Simulation summary

- glassy Ga2O3, Ga atom (bonded to 4 O; 3.42 Å from the defect) at an O vacancy holding two H (charge +2; as one H on metal and a hydroxyl; the missing O was bonded to 3 Ga; nearest metals Ga at 1.8 Å, Ga at 1.8 Å, Ga at 2.6 Å, Ga at 3.1 Å and Ga at 3.5 Å): r2SCAN (remark: not checked against measurements; a learned potential made the glass; without the cell's charged background, about 0.2 eV higher per unit of positive charge; with the core hole its sign may differ) initial-state Ga 1s binding-energy shift (relative to its element's mean in the defect-free film) 0.52 eV, initial-state Ga 1s binding-energy shift (relative to the same atom without the defect) 0.57 eV
- amorphous InGaZnO4 of low density (4.75 g/cm³), Ga atom (bonded to 4 O; 2.83 Å from the defect) at an O vacancy (charge +2; the missing O was bonded to 1 In and 2 Ga; nearest metals In at 2.5 Å, Ga at 2.6 Å, Ga at 2.8 Å, Zn at 3.3 Å and Zn at 3.3 Å): r2SCAN (remark: not checked against measurements; a learned potential made the glass; without the cell's charged background, about 0.2 eV higher per unit of positive charge; with the core hole its sign may differ) initial-state Ga 1s binding-energy shift (relative to its element's mean in the defect-free film) 0.54 eV, initial-state Ga 1s binding-energy shift (relative to the same atom without the defect) 0.42 eV